formula	space group	case	method	remark	result
Sr single atom on pristine GaS monolayer, free-standing	-	-	HSE06+rVV10 on r²SCAN+rVV10 geometries	not checked against measurements; a trap on the path costs more to leave	cross-layer diffusion barrier starting at the landing site 3.01 eV
unsaturated Si bond on an Si atom bonded to one Ge, one O and one Si near the interface of HfO2/SiO2 on Si0.75Ge0.25(001) with the in-plane lattice constant of Si	-	0.6 Å into the Si0.75Ge0.25 from interface 1, the upper (001) face of Si0.75Ge0.25 against SiO2, total charge 0, reaction: Si• + NH3 → Si-NH2 + H	HSE	one path at one site in one model; the bonds that change differ from those named; the released atom ends up bonded, not free; the products have a lower arrangement; not checked against measurements	E_a,rev 0.23 eV
4H-SiC	P63mc, hexagonal	Ga at an interstitial site (Ga_i), at the lowest point of the migration energy curve	GGA-PBEsol	a rival form or path lies close; not checked against measurements	relaxation volume at charge +3, Fermi level at the top of the valence band 13.0 Å^3; relaxation volume in charge state +3 with the Fermi level at the conduction band minimum 13.5 Å^3
α-cristobalite SiO2(101) with 4.9 single silanols per nm²	-	reaction O-SiMe3* + O → O-SiMe2(CH2)* + OH (hydrogen abstraction by a radical; following O-H* + SiMe3(NMe2) → O-SiMe3* + HNMe2; the grafted Si is bonded to one O of the surface), 1.63 nm² cell	rev-vdW-DF2//r²SCAN+rVV10	not checked against measurements	adsorption energy prior to reaction, negative for binding -0.11 eV; energy of the separated products relative to the separated reactants -0.14 eV; E(separated products, best site found) − E(separated reactants) -0.22 eV
bcc Ta	-	substitutional vanadium	r²SCAN	-	local magnetic moment on the solute atom 1.5 Bohr magnetons; difference in total spin moment between the defective and perfect supercells, M(defect) − M(perfect) 1.5 Bohr magnetons
hexagonal BN	-	Rh substituting for B (RhB)	HSE	-	300 K emission peak width (FWHM) for capture of a VBM hole by the -1 charge state 0.60 eV
the gas-phase dissociative electron attachment e⁻ + SiCl(NCO) → SiCl + NCO⁻	-	-	PBE0-D3(BJ)//ωB97X-D3(BJ)	not checked against measurements	thermochemical onset at 0 K 1.26 eV
amorphous InGaZnO4 of low density (5.53 g/cm³)	-	Ga atom (with a share of the trapped electrons; neighbours O at 1.85, 1.87 and 1.90 Å; nearest metal In at 2.65 Å; 1.79 Å from the defect) at an O vacancy (charge 0; the missing O was bonded to 3 In and 1 Ga; nearest metals In at 1.7 Å, Ga at 1.8 Å, In at 2.4 Å, In at 2.6 Å and Zn at 3.3 Å)	LAK ΔSCF on r²SCAN geometries	not checked against measurements; a learned potential made the glass	XPS chemical shift ΔE_b of the Ga 2p level relative to its mean in the defect-free film -0.69 eV
gas-phase elimination of an atomic oxygen anion from CrO2H2⁻ to leave Cr(O)H2	-	-	ωB97M-V//ωB97X-D3(BJ)	not checked against measurements; unsure, as CCSD(T) disagrees; the double hybrid and the other functionals disagree	E_diss at 0 K 6.36 eV
Pt substituting for S in free-standing monolayer 2H-MoS2	-	-	r²SCAN+rVV10 + SOC	such values missed their lab check	trap level E_t − E_v (0/-) 1.89 eV; trap depth E_c − E_t (0/-) -0.16 eV; (0/-1) charge transition level relative to the vacuum level -4.24 eV
isolated Li atom on suspended defect-free single-layer 2H-WSe2, strained 4% biaxially in tension	-	-	r²SCAN+rVV10	this method missed its lab check	−ΔE_ads at the most stable site, relative to the free atom 1.82 eV; E_TS (through-sheet penetration, free atom = 0) 0.63 eV; E_f at the lowest-energy site (μ_Li = bulk Li) -0.20 eV; transition-state energy for passing through the sheet, relative to bulk Li 2.25 eV
tetragonal (P42/nmc) ZrO2 co-doped with 12.5 at.% Y and 6.25 at.% W (cation basis)	-	stress-free, Zr26Y4W2O64 SQS supercell, one configuration	r²SCAN+rVV10	the tetragonal cell is distorted, and is tetragonal only on average	CN_eff(Y) 7.5; mean bond length around Y 2.306 Å; CN_eff(Zr) 6.7; mean bond length around Zr 2.154 Å; CN_eff(W) 4.9; mean bond length around W 1.866 Å
production of OH⁻ plus S(OH) by dissociative attachment of a free electron to vapor-phase S(OH)2	-	-	B2GP-PLYP-D3(BJ)//ωB97X-D3(BJ)	not checked against measurements	thermochemical onset at 0 K 1.30 eV
gas-phase reaction Y(iPr)3 → Y(iPr)2 + iPr	-	-	a collision-limit estimate on PBE0-D3(BJ)	not checked against measurements	upper-limit estimate of log10(k_∞ / s⁻¹) at T = 200 °C -6.6; upper-limit estimate of log10(k_∞ / s⁻¹) at T = 300 °C -2.0; upper-limit estimate of log10(k_∞ / s⁻¹) at T = 400 °C 1.2
polar orthorhombic (Pca21) Hf0.5Zr0.5O2 with Ge on 6.25% of the cation sites and Ti on 6.25% of the cation sites	-	stress-free, Hf14Zr14Ge2Ti2O64 SQS supercell, one configuration	r²SCAN+rVV10	not checked against measurements; uncertain, as one strain is very soft	K_VRH 176 GPa; G_H 93 GPa
PdAsSe	P213, cubic	cell and coordinates from the r²SCAN meta-GGA	HSE	-	ballistic conductance per unit area across the (001) plane 0.408 ×10¹⁵ S/m²; ballistic conductance per unit area across the (110) plane 0.399 ×10¹⁵ S/m²; ballistic conductance per unit area across the (111) plane 0.409 ×10¹⁵ S/m²
dissociation of an adsorbed C6 chain into CCCC* and C2* on the Si-terminated NiSi2(111) surface	-	chain-C6: a chain of bare carbon atoms	r²SCAN+rVV10//rev-vdW-DF2	the same calculation in rev-vdW-DF2 missed its lab check; the surface itself rearranges	activation barrier relative to the adsorbed reactant 1.81 eV
polar Pca2₁ ZrO2 containing Ca on 9.38% of cation sites together with compensating O-site vacancies on 4.69% of O sites	-	stress-free, Zr29Ca3O61 SQS supercell, one configuration	DFT-LDA	not checked against measurements; the polar phase is strongly distorted; uncertain, as one strain is very soft	K_VRH 206 GPa; G_H 85 GPa
H-covered InP(001)-2×2	-	reaction GaCl(g) → GaCl* (adsorption of a growth species), one H on each dimer, 1.39 nm² cell	rev-vdW-DF2//r²SCAN+rVV10	not checked against measurements	adsorption energy (negative if bound) -0.82 eV
bare W(110)	-	inhibitor layer of butylsilane (bound by SiH3(nBu) → SiC4H11* + ½ H2), 1.48 nm² cell	r²SCAN+rVV10	this method missed its lab check on layers' densities and losses; a denser layer of further products may form	number of molecules per unit area at saturation (until sites run out or further molecules gain over 2.0 eV less than the first) 4.7 molecules per nm²
removal of one hydrogen atom from an isolated AlH2(NiPr2) molecule to leave AlH(NiPr2)	-	-	B2GP-PLYP-D3(BJ)//ωB97X-D3(BJ)	not checked against measurements	BDE at 0 K 3.55 eV
clean, flat (001) facet of MnP-structured RhSi with Si termination	-	cut leaving the top layer 0.73 Å over a (Si) layer, smallest surface repeat unit	LAK + Boltzmann transport	the same calculation in r2SCAN missed its lab check on pure metals	drift-momentum loss fraction 1 − p on electron scattering (specular = 0) 0.288; resistivity size-effect coefficient per surface, Δρ × t, thick-film limit, average over current directions 40.96 μΩ cm nm; resistivity size-effect coefficient per surface, Δρ × t, thick-film limit, transport along [010] 3.46 μΩ cm nm; resistivity size-effect coefficient per surface, Δρ × t, thick-film limit, transport along [100] 78.44 μΩ cm nm; surface diffuseness 1 − p of the unrelaxed structure (0 = fully specular) 0.333; resistivity size-effect coefficient per surface, Δρ × t, thick-film limit, diffuse limit (p = 0) 142.39 μΩ cm nm
Mg on Al's site in a stack of amorphous Al2O3 between Mo(110) electrodes	-	2.9 Å from the electrode's outermost atomic layer at interface 1, bonded to 4 O, 8.9×10¹³ cm⁻²	HSE	one site in one model; includes another atom's leaving its site	Bader charge transfer from defect to electrode, in electrons gained by the electrode -0.52; Bader charge on Mg 1.76 e
Ga2O3 in the amorphous state	-	O atom (neighbours Ga at 1.84 Å (which has 4 O), Ga at 1.88 Å (4 O), Ga at 2.04 Å (4 O); 2.99 Å from the defect) at an O vacancy holding one H (charge 0; as H on metal; the missing O was bonded to 3 Ga; nearest metals Ga at 1.8 Å, Ga at 1.9 Å, Ga at 2.1 Å, Ga at 3.1 Å and Ga at 3.3 Å)	HSE06 on r²SCAN geometries	not checked against measurements; a learned potential made the glass; this form is never the stable one in HSE06	isotropic ¹⁷O hyperfine constant a_iso -139 MHz; ¹⁷O hyperfine tensor eigenvalue closest to zero -124 MHz; ¹⁷O HFC tensor principal value of intermediate magnitude -125 MHz; ¹⁷O HFC tensor principal value of greatest magnitude -168 MHz
layered hexagonal AlN doped with 4.17 cat% Y, held flat	-	stress-free, Al46Y2N48 SQS supercell, one configuration	r²SCAN	not checked against measurements	unit-cell parameter a 3.323 Å; lattice constant c 4.196 Å
amorphous InGaO_x (In/Ga = 1/1)	-	O atom (bonded to 1 In and 2 Ga; 2.81 Å from the defect) at an O vacancy holding one H (charge -1; as H on metal; the missing O was bonded to 2 In and 1 Ga; nearest metals In at 1.8 Å, In at 2.1 Å, Ga at 2.1 Å, In at 3.7 Å and Ga at 3.7 Å)	r²SCAN	not checked against measurements; a learned potential made the glass; metals trap two of the electrons, and in HSE06 such forms are almost never as stable as charge +1; without the cell's charged background, about 0.2 eV higher per unit of positive charge; with the core hole its sign may differ	O 1s XPS binding energy shift (initial-state approximation) referenced to the mean of all O sites in the defect-free film 0.30 eV; initial-state chemical shift of the O 1s XPS binding energy from the same atom's defect-free value 0.06 eV
aqueous half-reaction [Sn(OH)3(H2O)3]⁺ + 2 H⁺ + 2 e⁻ ⇌ [Sn(OH)(H2O)3]⁺ + 2 H2O	-	-	r²SCAN-D4/SMD//B3LYP-D4 with 12 explicit outer waters	the method's mean absolute error on like measurements is 0.30 V; a structure keeps a stray imaginary mode	E° vs SHE 0.04 V
monoclinic HfO2	P21/c	vacancy of Hf, charge -3, spin 1/2, about C1 symmetry, nucleus: O with 4 Hf at 2.17 to 2.29 Å and 1 O at 2.20 Å, 2.2 Å from the atom with the most spin	PBEsol on HSE06 geometries	this charge is never the stable one	¹⁷O A_iso -44.6 MHz; axial component of the ¹⁷O hyperfine tensor, (A∥ − A_iso)/2 -36.3 MHz; ¹⁷O NQCC -3.40 MHz; spin-up minus spin-down electron count in the atom's Voronoi cell 0.229 electrons
loss of H⁻ from C2HF on gas-phase electron attachment to leave neutral C2F	-	parent molecule: fluoroacetylene	B2GP-PLYP-D3(BJ)//ωB97X-D3(BJ)	not checked against measurements	thermochemical onset at 0 K 5.24 eV
exchange reaction NbF5(g) + SiH(CH3)3(g) → NbHF4(g) + SiF(CH3)3(g)	-	-	ωB97M-V//ωB97X-D3(BJ)	not checked against measurements	ΔH of reaction at 298 K 2.8 kJ/mol; Δ_rG(100 °C, 1 bar) -1.2 kJ/mol; Δ_rG(200 °C, 1 bar) -2.5 kJ/mol; Δ_rG(300 °C, 1 bar) -3.8 kJ/mol; Δ_rG(400 °C, 1 bar) -5.2 kJ/mol
gaseous MoCp(CO)	-	name: carbonyl(cyclopentadienyl)molybdenum	PBE0-D3(BJ)//ωB97X-D3(BJ)	not checked against measurements; a ground state's spin is unsure	vertical first electron affinity 0.66 eV; adiabatic electron affinity 0.77 eV; anion VDE 1.16 eV
pair of neutral B and Mg atoms in vacuum	-	head-on impact, CM-frame energies, lowest electronic state obtained	scalar-relativistic PBE0	not checked against measurements	distance of closest approach at 1000 eV 0.2473 Å; distance of closest approach at 3000 eV 0.133 Å